First-principles data

Calculations on the Ni-doped Σ7 (321)[1̄11] symmetric tilt grain boundary of fcc Cu (sitting substitutionally on Cu positions, solute excess counted as 1.05 solute atoms per nm²) with r²SCAN (remark: the solute's site lies off the boundary plane) yield a shortest Ni-Cu distance of 2.47 Å, a Bader charge of the Ni solute of -0.10 e and an expansion normal to the boundary, relative to the clean one of -0.01 Å.